{"formula": "RhCo₂", "sg": "P3̄m1", "case": "(101̄0) slab, film thickness 11.3 Å", "xc": "DFT-LDA", "remark": "doubtful: it includes the strain energy of another functional's geometry", "surface energy [J/m²]": 2.78}
{"formula": "NiW", "sg": "P4/mmm", "case": "(110) slab, film thickness 5.6 Å", "xc": "DFT (PBE)", "remark": "doubtful: it includes the strain energy of another functional's geometry", "surface energy [J/m²]": 2.94}
{"formula": "NiAs-type CrTe", "case": "(112̄0) slab, film thickness 6.1 Å", "xc": "DFT-LDA", "remark": "doubtful: it includes the strain energy of another functional's geometry", "surface energy [J/m²]": 0.86}
{"formula": "B2 MgLa", "case": "(110) slab, film thickness 14.0 Å", "xc": "DFT (PBE)", "surface energy [J/m²]": 0.80}
{"formula": "1T-NiTe₂", "sg": "P3̄m1", "case": "(101̄0) slab, film thickness 9.9 Å", "xc": "PET-OMat-S (machine-learned potential)", "surface energy [J/m²]": 0.38}
{"formula": "AuCu₃Sn₄", "sg": "P3̄m1", "case": "(101̄0) slab, film thickness 7.2 Å", "xc": "DFT (PBE)", "remark": "doubtful: it includes the strain energy of another functional's geometry", "surface energy [J/m²]": 0.76}
{"formula": "CsRbH2", "sg": "R-3m", "case": "(11-20) surface, 6.6 Å film", "xc": "PET-OMAD-S+D3(BJ) (machine-learned potential)", "surface energy [J/m²]": 0.38}
{"formula": "HgCdSTe", "sg": "P3m1", "case": "(112̄0) slab, film thickness 4.4 Å", "xc": "WC", "remark": "doubtful: it includes the strain energy of another functional's geometry", "surface energy [J/m²]": 0.24}
{"formula": "S", "sg": "Cmmm", "case": "(001) surface, 7.7 Å film", "xc": "DFT (PBE)", "surface energy [J/m²]": 0.03}
{"formula": "InScO₃", "sg": "C2/m", "case": "(001) slab, film thickness 13.1 Å", "xc": "PET-OMat-S (machine-learned potential)", "surface energy [J/m²]": 0.72}
{"formula": "BaMg2P2", "sg": "P-3m1", "case": "(11-20) surface, 6.6 Å film", "xc": "DFT (PBE)", "surface energy [J/m²]": 0.75}
{"formula": "GeSi3C3Sn", "sg": "P3m1", "case": "(11-20) surface, 6.8 Å film", "xc": "DFT (PBE)", "surface energy [J/m²]": 0.91}
{"formula": "Co2PBr", "sg": "P-6m2", "case": "(11-20) surface, 9.8 Å film", "xc": "PET-OMat-S (machine-learned potential)", "surface energy [J/m²]": 0.60}
{"formula": "ZrTiGe₂Si₂", "sg": "F222", "case": "(110) slab, film thickness 6.5 Å", "xc": "PET-MAD-S 1.6 (machine-learned potential)", "surface energy [J/m²]": 1.55}
{"formula": "LuRuB₄", "sg": "Pbam", "case": "(010) slab, film thickness 5.7 Å", "xc": "MACE-MPA-0 (machine-learned potential)", "surface energy [J/m²]": 2.63}
{"formula": "rhombohedral Bi", "sg": "R-3m", "case": "(0001) surface, 15.5 Å film", "xc": "PET-OMAD-S (machine-learned potential)", "surface energy [J/m²]": 0.28, "experimental value": "Bi (phase not stated): mean surface energy 0.5 J/m² (513 K)"}
{"formula": "CaPd2As2", "sg": "I4/mmm", "case": "(100) surface, 6.4 Å film", "xc": "DFT (r2SCAN)", "surface energy [J/m²]": 0.90}
{"formula": "Ga4AlP5", "sg": "Imm2", "case": "(100) surface, 7.8 Å film", "xc": "PBE+D4", "remark": "doubtful: it includes the strain energy of another functional's geometry", "surface energy [J/m²]": 1.08}
{"formula": "CuFe", "sg": "R3̄m", "case": "(112̄0) slab, film thickness 6.2 Å", "xc": "DFT (PBEsol)", "surface energy [J/m²]": 2.29}
{"formula": "D022 TaAl₃", "sg": "I4/mmm", "case": "(100) slab, film thickness 3.8 Å", "xc": "RPBE", "remark": "doubtful: it includes the strain energy of another functional's geometry", "surface energy [J/m²]": 2.00}
{"formula": "E-phase TiNiSi", "case": "(001) slab, film thickness 7.0 Å", "xc": "SevenNet-0 (machine-learned potential)", "surface energy [J/m²]": 2.09}
{"formula": "orthorhombic AgInS₂", "case": "(100) slab, film thickness 10.5 Å", "xc": "DFT-LDA", "remark": "doubtful: it includes the strain energy of another functional's geometry", "surface energy [J/m²]": 0.48}
{"formula": "Hf2RuNi", "sg": "Fm-3m", "case": "(110) surface, 6.8 Å film", "xc": "DFT (PBE)", "surface energy [J/m²]": 1.75}
{"formula": "ScAuGe", "sg": "P6₃mc", "case": "(112̄0) slab, film thickness 8.7 Å", "xc": "DFT (r2SCAN)", "remark": "doubtful: it includes the strain energy of another functional's geometry", "surface energy [J/m²]": 1.42}